bare Ru(0001) as against amorphous Al2O3 with 7.2 × 10¹⁴ OH/cm², initial uptake of bis(ethylcyclopentadienyl)ruthenium after the inhibitor acetic acid (100 Pa; a layer with a one-molecule gap in each cell wherever it stays), partial pressure of the precursor: 10 Pa
functional: transition-state theory on rev-vdW-DF2//r2SCAN+rVV10 (no better than guessing on published processes)
remark: this method missed its lab check on sticking probabilities; first steps on ideal surfaces, not a film's selectivity; one patch of a glass that a learned potential made; the slab has a lower form; this approach missed its lab check on selectivity; uptake on Al2O3 is rough; uptake on Ru(0001) is rough
log10 of the uptake rate ratio of Ru(0001) to Al2O3 at 150 °C: 17.9
log10 of the uptake rate ratio of Ru(0001) to Al2O3 at 250 °C: 14.7
log10 of the uptake rate ratio of Ru(0001) to Al2O3 at 350 °C: 12.5

Hf0.5Zr0.5O2:Er (Pca2₁, 18.8% cation-site substitution, 4.69% of O sites vacant for charge balance), cell and ions relaxed to zero stress, single Hf13Zr13Er6O61 SQS cell
functional: r2SCAN meta-GGA
remark: not checked against measurements; the polar phase is strongly distorted; a more distorted form of the stress-free polar phase is lower
cell length a: 5.253 angstrom
unit-cell dimension along the b axis: 5.128 angstrom
cell length c: 5.136 angstrom

the reaction Co(CO)* → Co* + CO* on Si-terminated CoSi2(111) precovered with 2.7 Co per nm², 1.12 nm² cell
functional: RPBE//rev-vdW-DF2
remark: only an estimate, as no saddle converged
transition-state energy relative to the adsorbed reactant: 1.24 eV
ΔEa,app (covered − clean), with gas-phase reference states: -0.09 eV

chlorinated (-111) facet of m-HfO2 carrying 9.2 Cl per square nanometre, reaction Hf* + Cl* + CH4(g) → Hf(CH3)* + HCl(g) at a top Hf atom (originally bonded to 4 O and 3 Cl), cell area 1.31 nm²
functional: RPBE//r2SCAN+rVV10
remark: not checked against measurements; includes the strain of a crowded layer; may include a rearrangement of the surface
reaction energy ΔE for taking up the ligand: -0.02 eV

non-crystalline InGaZnO4 formed by cooling at 270 kelvin per picosecond, In atom (bonded to 5 O; 3.66 Å from the defect) at an O vacancy (charge 0; the missing O was bonded to 3 In and 1 Ga; nearest metals In at 1.5 Å, In at 2.1 Å, In at 2.4 Å, Ga at 2.8 Å and In at 3.7 Å)
functional: LAK on r2SCAN geometries
remark: such values missed their lab check, which had only other elements; a learned potential made the glass
¹¹⁵In quadrupolar coupling constant C_Q: 173 MHz

carbon substituted for silicon at the (110) twin boundary in MnP-structured NiSi, 1 solute atom per 0.68 nm²
functional: r2SCAN meta-GGA
remark: not checked against measurements; the solute relaxes over 1 Å off that site
E_seg,min (from a substitutional site in bulk NiSi, negative if bound): -0.52 eV

Ge-alloyed polar Pca2₁ ZrO2 with Ge on 6.25% of cation sites, (001) film, biaxial strain ε = -3%, one quasi-random cation arrangement in a Zr30Ge2O64 cell
functional: HSE06 on r2SCAN+rVV10 geometries
remark: not checked against measurements
theoretical E_gap (counting any defect levels): 5.34 eV

hydroxylated m-ZrO2(-111) surface (4.5 bridging OH/nm²), reaction O-[C3H9Si]* + MoCl5 → O-MoCl4* + [C3H9Si]Cl at a full inhibitor layer of (dimethylamino)trimethylsilane (bound by SiMe3(NMe2) + H* → SiC3H9* + C2H7N; 3.0 per nm²), cell footprint 1.33 nm², gas pressure set to 10 Pa
functional: transition-state theory on HSE06-D3(BJ)//r2SCAN+rVV10
remark: not checked against measurements; a higher saddle may lie on the way; a surface atom is drawn up, over an unknown barrier; an unconfirmed saddle; other bonds change too; with estimated vibrations
kB T² d ln k/dT for the reaction from the adsorbed state at 400 °C: 0.41 eV
common logarithm of the forward reaction rate coefficient (per second, from the adsorbed state) at 400 °C: 8.9
log10 of the backward rate constant (s⁻¹) at 400 °C: -0.9
log10 of the reaction probability at 400 °C: -4.6

clean wurtzite ZnO(10-10) surface, reaction Zn(tfac)* + Htfac(g) → Zn(tfac)2* + H* (on O) (tfac = trifluoroacetylacetonate) at a top Zn atom (originally bonded to 3 O), cell area 1.34 nm²
functional: HSE06-D3(BJ)//r2SCAN+rVV10
remark: not checked against measurements; a state may be metastable; crowded by its periodic images
reaction energy ΔE for taking up the ligand: -1.60 eV

gaseous C2HF, name: fluoroacetylene
functional: ωB97M-V//ωB97X-D3(BJ)
remark: the ion is at best metastable
contribution of carbon 2p atomic orbitals to the molecular orbital holding the excess electron in the relaxed anion: 62 %
contribution of carbon 2s atomic orbitals to the molecular orbital holding the excess electron in the relaxed anion: 18 %
contribution of fluorine 2p atomic orbitals to the molecular orbital holding the excess electron in the relaxed anion: 7 %
fraction of the relaxed anion's excess-electron orbital outside the occupied free-atom shells: 13 %
√⟨r²⟩ of the excess-electron orbital at the anion's equilibrium structure: 1.8 angstrom

β-gallium oxide (space group #12), Al substituting for Ga next to the H interstitial (Al_Ga–H_i), charge +1, on the Ga site with 6 O at 1.94 to 2.08 Å, atom: Ga with 4 O at 1.81 to 1.94 Å, 2.3 Å from the defect
functional: HSE06 ΔSCF on r2SCAN geometries
remark: such values missed their lab check, which had only other elements
Ga 2p core-level shift relative to the same site in the perfect crystal: 0.79 eV
Ga 2p core-level binding energy shift relative to the average over Ga sites in the perfect crystal: 0.84 eV

a-SiO2 slab with 4.1 surface OH per nm², (cyclopentadienyl)trimethoxohafnium adsorbed on a full inhibitor layer of (dimethylamino)trimethylsilane (bound by SiMe3(NMe2) + H* → SiC3H9* + C2H7N; 2.8 per nm²), less one molecule per cell,, cell footprint 1.45 nm², gas pressure set to 10 Pa
functional: transition-state theory on optB88-vdW//r2SCAN+rVV10
remark: not checked against measurements; one patch of a glass that a learned potential made; the slab has a lower form; with estimated vibrations
log10 of the equilibrium fractional coverage of the molecular (non-dissociated) precursor state at 250 °C, ignoring its reactions: -5.9

first transition state in the aqueous cleavage of the Si-N bond of Si(NH2)3-NHSiH3 (a cluster model of silicon nitride) by HF with acetic acid, 3 further explicit waters, etchant at 1 mol/L, its parts already together, associative path; at this point: Si-F forms
functional: B3LYP-D4/C-PCM
Si-N bond distance (bond to the leaving group): 1.704 angstrom
imaginary-mode frequency νi (magnitude): 92 cm^-1
length of the partially formed Si-F bond: 2.387 angstrom
entering group–reaction centre–leaving group angle: 79 °

copper(I) phosphide (Cu3P) (space group #164), relaxed using the r2SCAN functional
functional: r2SCAN + Boltzmann transport with a constant mean free path
remark: not checked against measurements; the lattice has imaginary phonons at 295 K in one or more functionals
Δρ⊥/ρ0 (orbital, averaged over three axes, Bλ = 100 T·nm): 0.93 %
Δρ⊥/ρ0 (orbital, averaged over three axes, Bλ = 1000 T·nm): 32 %
orbital contribution to the longitudinal magnetoresistance at Bλ = 100 T nm, averaged over x, y and z: 0.38 %
orbital contribution to the longitudinal magnetoresistance at Bλ = 1000 T nm, averaged over x, y and z: 13 %

wurtzite Zn0.67Mg0.33O with La on 12.5% of the cation sites and compensating vacancies on 6.25% of the cation sites, stress-free, one quasi-random Zn23Mg16La6O48 cell
functional: HSE06 hybrid DFT
remark: not checked against measurements
kt²: 7.8 %

molybdenum phosphide (MoP) (space group #187), freestanding (0001) thin film (t = 1.75 nm), 11 atomic layers, Mo-terminated on both sides, ordered F adlayer of 5.5 atoms/nm² on the top surface, T = 300 K, transport along [1-100]
functional: PBEsol on rescaled r2SCAN geometries
remark: not checked against measurements
ballistic conductance per unit width at E − EF = -0.2 eV: 14.8 G₀/nm
ballistic conductance per unit width at E − EF = -0.1 eV: 13.6 G₀/nm
ballistic conductance per unit width at E − EF = +0.1 eV: 13.7 G₀/nm
ballistic conductance per unit width at E − EF = +0.2 eV: 13.0 G₀/nm

gas-phase fragmentation of the NiOI⁻ anion to O⁻ and neutral NiI
functional: ωB97M-V//ωB97X-D3(BJ)
remark: not checked against measurements; unsure, as CCSD(T) disagrees
dissociation energy (T = 0 K): 4.91 eV

adsorbate-free Mo(110), N atom (bonded to 2 C and Si, and to Mo of the surface) of intact adsorbed SiH3(NiPr2), 0.89 nm⁻² coverage
functional: r2SCAN ΔSCF on r2SCAN+rVV10 geometries
remark: not checked against measurements; at best metastable, as a reacted form is lower
N 1s core-electron binding energy shift (ΔCEBE) relative to N attached to 2 C and Si in an isolated SiH3(NiPr2) molecule, once the adsorbate-free surface's work function is added: -0.36 eV
initial-state part of the N 1s shift (relative to N bonded to 2 C and Si in gaseous SiH3(NiPr2), after adding the adsorbate-free surface's work function): 2.24 eV
final-state (screening) part of the N 1s shift (relative to N bonded to 2 C and Si in gaseous SiH3(NiPr2), after adding the adsorbate-free surface's work function): -2.60 eV

dissociative ionization of gas-phase AlH2Br by electron impact to give AlHBr⁺ + H + 2e⁻
functional: B2GP-PLYP-D3(BJ)//ωB97X-D3(BJ)
remark: not checked against measurements
thermochemical reaction threshold ΔE(0 K): 10.72 eV

HfO2/SiO2 on strained Si0.75Ge0.25(001) with the in-plane lattice constant of Si, Si dangling bond (backed by two Si and one Ge) (charge 0; spin moment 1 μB; 0.5 Å into the Si0.75Ge0.25 from the Si0.75Ge0.25/SiO2 interface at the channel's upper face; nearest its centre are Si at 0.0 Å, Si at 2.3 Å and Ge at 2.4 Å) in a stack
functional: PBEsol on HSE06 geometries
remark: atoms' shifts narrowly missed their lab check; one small model of the interface; the alloy is an ordered stand-in
initial-state Ge 2p binding energy shift due to the defect, for a single atom 3.6 Å from the defect centre: 0.00 eV
initial-state contribution to the defect-induced Si 2p binding-energy shift ΔEB, averaged over 3 atoms at a distance of 3.8 Å from the defect center: 0.00 eV
initial-state O 1s binding energy shift due to the defect, for a single atom 4.0 Å from the defect centre: 0.00 eV
initial-state Si 2p binding energy shift due to the defect, for a single atom 4.1 Å from the defect centre: 0.00 eV
initial-state contribution to the defect-induced Si 2p binding-energy shift ΔEB, averaged over 3 atoms at a distance of 4.2 Å from the defect center: 0.00 eV
initial-state O 1s binding energy shift due to the defect, for a single atom 4.2 Å from the defect centre: 0.00 eV

hydroxylated α-Al2O3(0001), with 15.3 bridging OH per nm², band of the umbrella of SiH3 bonded to O (one mode per cell) at the reacting site after the step O-H* + SiH3(NSi2H6) → O-SiH3* + disilazane, 1.4 nm² cell
functional: DFT (PBEsol)
remark: not checked against measurements; the product may have lower forms; rough, from few k-points
IR intensity per cell summed over both in-plane directions: 1.2 km/mol

native copper oxide modeled as Cu2O(100) with 5.6 bridging OH nm⁻², reaction MoOF4 → MoOF3* + F*, cell footprint 1.43 nm², gas pressure set to 10 Pa
functional: transition-state theory on r2SCAN+rVV10
remark: this method missed its lab check on sticking probabilities; a lower path may exist; an electron probably moves on adsorption; with estimated vibrations
log10 of the forward prefactor in s⁻¹ at 250 °C, with the adsorbed state as the initial state: 13.0
common logarithm of the forward reaction rate coefficient (per second, from the adsorbed state) at 250 °C: 3.7

the gas-phase reaction Ru(CO)4(PMe3) → Ru(CO)3(PMe3) + CO
functional: a collision-limit estimate on CCSD(T)//PBE0-D3(BJ)
remark: not checked against measurements
upper-limit estimate of log10(k∞ / s⁻¹) at T = 200 °C: 3.8
upper-limit estimate of log10(k∞ / s⁻¹) at T = 300 °C: 6.5
upper-limit estimate of log10(k∞ / s⁻¹) at T = 400 °C: 8.3

perovskite (BaZrO3)_8 containing 4 substitutional Ca at Ba positions, single SQS, zero stress, space group Pm, pseudocubic axes a ≤ b ≤ c
functional: DFT (PBEsol)
remark: not checked against measurements; the perovskite cell's tilts and polarity may come from its cation order; includes local shifts around the defects
mean polar displacement Δ_Zr along a: 0.037 angstrom
avg. Zr polar shift ∥ b: 0.017 angstrom
site-averaged Zr polar displacement δc: 0.000 angstrom